Computed values

According to rev-vdW-DF2, the AlH(CH<sub>3</sub>)<sub>2</sub>/RhAl(110) adsorption system (Al/Rh-terminated, 3.0 CH<sub>2</sub>CHCH<sub>2</sub>/nm² preadsorbed) (1.01 nm² surface supercell) has a shortest Al–Rh bond length between adsorbate and surface of 2.58 angstrom, a shortest bond from adsorbate Al to surface Al of 3.04 angstrom, a shortest H–Rh bond length between adsorbate and surface of 1.65 angstrom, a max. Al-C bond length (adsorbate) of 2.00 angstrom and an Al–H bond distance in the adsorbate of 1.97 angstrom.